Calculated properties

[rev-vdW-DF2] substitutional defect Mg_Mo in an unsupported 2H-MoTe2 sheet one monolayer thick (remark: such values missed their lab check): transition level above valence band (-1/-2) = 1.29 eV, transition level below conduction band (-1/-2) = -0.18 eV, transition level relative to the vacuum level (-1/-2) = -3.79 eV
[r²SCAN] amorphous phase of In-Ga-Zn-O with 2:1:1 cation stoichiometry, O atom (bonded to 1 In, 1 Ga and 1 Zn; 1.89 Å from the defect) at interstitial H (charge +1; as a hydroxyl; nearest metals Ga at 2.4 Å, In at 2.7 Å, In at 2.8 Å, Ga at 2.9 Å and Zn at 3.0 Å) (remark: not checked against measurements; a learned potential made the glass; without the cell's charged background, about 0.2 eV higher per unit of positive charge; with the core hole its sign may differ): initial-state O 1s binding-energy shift (relative to its element's mean in the defect-free film) = 0.02 eV, initial-state O 1s binding-energy shift (relative to the same atom without the defect) = 0.30 eV
[ωB97M-V//ωB97X-D3(BJ)] gaseous NiOBr⁻, triplet, anion of: bromooxonickel (remark: the singlet is spin-contaminated, so the true gap is probably about twice this): electronic energy of the singlet relative to the triplet = 0.51 eV
[r²SCAN] non-crystalline Ga-Zn oxide of metal composition Ga:Zn = 1:5, Ga atom (bonded to 4 O; to 5 O without the defect; 2.40 Å from the defect) at an O vacancy (charge +2; the missing O was bonded to 1 Ga and 3 Zn; nearest metals Zn at 2.1 Å, Zn at 2.2 Å, Zn at 2.3 Å, Ga at 2.4 Å and Zn at 3.5 Å) (remark: not checked against measurements; a learned potential made the glass; includes a lasting rearrangement of the glass; without the cell's charged background, about 0.2 eV higher per unit of positive charge; with the core hole its sign may differ): initial-state Ga 1s binding-energy shift (relative to its element's mean in the defect-free film) = 0.32 eV, initial-state Ga 1s binding-energy shift (relative to the same atom without the defect) = 0.44 eV
[transition-state theory on r2SCAN+rVV10] amorphous LaAlO3, reaction La-O + NH3 → La-NH2 + H-O of one molecule with one La-O bond, at one 2.37 Å bond picked for a low product, with the attacked La bonded to 6 O, and the leaving O to 4 La at angles of 96°, 115° and 138° to the bond (remark: not checked against measurements; a learned potential made the glass; other bonds change too; includes the molecule's move from another atom, where it may react more easily; the attacked bond doesn't fully break; no tunnelling or back reaction): log10 of the prefactor in s⁻¹ (including the zero-point term, 25 °C) = 15.2, log10 of the prefactor in s⁻¹ (including the zero-point term, 400 °C) = 14.0, log10 of the prefactor in s⁻¹ (including the zero-point term, 900 °C) = 13.7
[LDA] Sc-doped monoclinic Hf0.5Zr0.5O2 (P21/c) with Sc on 6.25% of cation sites and charge-compensating vacancies on 1.56% of O sites, coherent with the (001) plane of the polar phase at -1% biaxial strain, in its own most stable orientation, one SQS supercell (Hf15Zr15Sc2O63) (remark: not checked against measurements): energy relative to the polar Pca21 film = -33.2 meV per formula unit
[CCSD(T)//ωB97X-D3(BJ)] gaseous Ta(NtBu), name: (tert-butylimido)tantalum (remark: not checked against measurements; a ground state's spin is unsure): adiabatic ionization energy = 6.97 eV
[RPBE//rev-vdW-DF2] *SiH2CH3 → *CH3 + *SiH2 on the Si-terminated (111) facet of NiSi2 (remark: not checked against measurements): reaction energy (each species adsorbed separately) = 0.05 eV
[B2GP-PLYP-D3(BJ)//ωB97X-D3(BJ)] gas-phase dissociative ionization e⁻ + Si(OH)2(OEt) → Si(OH)2 + OEt⁺ (rearranged) + 2 e⁻ (remark: not checked against measurements): thermochemical threshold energy at 0 K = 9.17 eV
[optB88-vdW//rev-vdW-DF2] Ta4N5 (I4/m) (remark: not checked against measurements): harmonic free energy of formation at 200 °C (from solid Ta and N2 gas at 1 bar) = -1.015 eV/atom, harmonic free energy of formation at 300 °C (from solid Ta and N2 gas at 1 bar) = -0.963 eV/atom, harmonic free energy of formation at 400 °C (from solid Ta and N2 gas at 1 bar) = -0.912 eV/atom
[RPBE//rev-vdW-DF2] Mo(NH3)(PF3)2* decomposition to Mo(NH2)(PF3)2* + H* over Mo/N-terminated β-Mo2N(001): activation barrier from the adsorbed reactant = 0.81 eV
[rev-vdW-DF2//r2SCAN+rVV10] bare W(110), methoxo(methyl)bis(methylcyclopentadienyl)hafnium adsorbed on a full inhibitor layer of (dimethylamino)trimethylsilane (bound by SiMe3(NMe2) → SiC5H14N* + ½ H2; 2.0 per nm²), less one molecule per cell,, 1.48 nm² cell (remark: not checked against measurements): molecular adsorption energy (negative if bound) = -1.62 eV
[PBE0-D3(BJ)//ωB97X-D3(BJ)] the gas-phase dissociative ionization e⁻ + Ni(MeCp)(allyl) → Ni(MeCp) + allyl⁺ + 2 e⁻ (remark: not checked against measurements): thermochemical threshold energy at 0 K = 11.16 eV
[r2SCAN+rVV10] MoF6 on amorphous SiO2 with 2.1 trimethylsiloxy (OSiMe3) and 2.1 OH groups per nm², coverage 0.69 per nm², reacted: split into MoCH3F5 (with CH3 from the surface, unbound) and F (on Si), 1 Mo-F bond opened (remark: not checked against measurements; one small patch, and a learned potential made the glass; the surface is metastable, as it has a lower form; other products may be lower): reactive adsorption energy from the gas (negative if exothermic) = -1.00 eV
[PBE0-D3(BJ)/SMD//B3LYP-D4] aqueous cleavage of the Si-Si bond of SiH3-SiH3 (a cluster model of silicon) by water (helped by NH3), 3 added explicit waters, c(etchant) = 1 mol/L, along the associative path (remark: this method missed its lab check): Gibbs energy of the reactant complex relative to the separated reactants (25 °C) = 27.9 kJ/mol, Gibbs energy of the first transition state relative to the separated reactants (Si-O forms and H transfer, 25 °C) = 71.9 kJ/mol, Gibbs energy of the first intermediate relative to the separated reactants (adduct, 25 °C) = 66.7 kJ/mol, Gibbs energy of the second transition state relative to the separated reactants (Si-Si breaks, 25 °C) = 82.0 kJ/mol, Gibbs energy of the second intermediate relative to the separated reactants (with the bond broken and a new group on the center, 25 °C) = 63.9 kJ/mol, Gibbs energy of the third transition state relative to the separated reactants (H transfer, 25 °C) = 60.9 kJ/mol
[PBEsol ΔSCF on r2SCAN geometries] sapphire (aluminium oxide), beryllium atom occupying an aluminum lattice site (Be(Al)), charge -1, atom: O with 3 Al at 1.78 to 1.87 Å, 2.5 Å from the defect (remark: such values missed their lab check): core-level O 1s binding-energy shift (relative to the perfect crystal) = -1.24 eV
[CCSD(T)//ωB97X-D3(BJ)] gaseous WCl2(NH2), name: amidodichlorotungsten (remark: not checked against measurements): vertical ionization energy = 7.95 eV, vertical electron affinity = 1.08 eV
[r2SCAN+rVV10] hydroxylated monoclinic ZrO2(-111), with 2.3 terminal OH, 2.3 bridging OH and 2.3 H2O per nm², etch step *Zr + *OH + HF(g) → *Zr-F + H2O(g) (HF turning OH into H2O), 1.33 nm² supercell: change in the cell's outward dipole (after the step, with any gaseous product gone, from the surface before the step) = -0.03 e Å
[RPBE on rescaled r2SCAN geometries] Ir (iridium) (Fm-3m), freestanding 2.31 nm (100) film, 12 monolayers (remark: this method missed its lab check on elements' work functions): work function = 5.41 eV
[HISS] near-interfacial (V_O + 2 F) defect in the a-Al2O3/bixbyite In2O3(001) heterostructure, 1.2 Å from interface 1 on the amorphous Al2O3 side (remark: one site in one model; a lower structure may be missing; not checked against measurements): passivation reaction energy (negative if exothermic) exchanging atoms with F2 molecules (Fermi level at mid-gap of bixbyite In2O3) = -4.74 eV, passivation reaction energy (negative if exothermic) from 2 HF, releasing H2 (Fermi level at mid-gap of bixbyite In2O3) = 1.34 eV
[r2SCAN ΔSCF on r2SCAN+rVV10 geometries] Ru(0001), with a full layer of H in fcc hollows, N atom (in C11H24N3Zr, which has no bond to the surface; bonded to H, 2 C and Zr) of reacted ZrCp(NMe2)3 (turned into C11H24N3Zr (with H from the slab, with no bond to the surface)), coverage 0.99 per nm² (remark: its lab check passed, but had no case like this; other products may be lower; the hole is probably overscreened in this small cell; a charge-transfer final state, so the main line may lie higher): core-level N 1s binding energy (from the Fermi level, calibrated to one measured line) = 400.66 eV
[r2SCAN ΔSCF on HSE06 geometries] SiO2 on polar GaN surfaces, Ga atom (bonded to 4 N at 1.89 to 2.20 Å; 2.0 Å from the defect's centre; 3.2 Å into the GaN from the interface at the N face (000-1) of GaN) at interstitial H (charge +1; 5.2 Å into the GaN from the interface at the N face (000-1) of GaN) in a stack (remark: atoms' shifts narrowly missed their lab check; one small model of the interface): core-level Ga 2p binding-energy shift (relative to the same atom without the defect) = 0.99 eV
[HSE] O vacancy near the SiO2/4H-SiC interface on the polar basal-plane faces, 3.1 Å into the amorphous SiO2 from interface 1, the Si face, (0001), of 4H-SiC against SiO2, total charge 0, reaction: Si-Si + H2O → Si-OH + H-Si (remark: one path at one site in one model; not checked against measurements): reaction energy (final less initial state) = -0.80 eV
[HISS] interstitial O2 molecule in amorphous In-Ga-Zn oxide (In:Ga:Zn = 1:3:2), site next to a void, relaxing at q = 0 to triplet O2 with no O–metal bonds (remark: a learned potential made the glass; not checked against measurements, and a related check on crystals missed; one site in one model): transition level below conduction band (0/-2) = 0.96 eV, transition level below conduction band (0/-1) = 1.12 eV, transition level below conduction band (-1/-2) = 0.79 eV